Calculated properties

With DFT-r2SCAN, we obtain for monoclinic Na<sub>2</sub>BiSbS<sub>4</sub> (space group P2/m) an electron DOS effective mass of 0.44 m_0, an effective density of states at the conduction band edge at 300 K of 7.4e+18 cm⁻³, an energy difference between the first and second conduction bands of 0.97 eV, a hole effective mass of 1.3 m_0, a density of states effective mass of holes of 5.0 m_0 and an effective density of states in the valence band at 300 K of 2.8e+20 cm⁻³.

With r²SCAN+rVV10, we obtain for C24H20AlCl4P (space group I-4) a barycentre of the filled part of the Cl 3p band referenced to the valence band edge E<sub>v</sub> of -1.30 eV.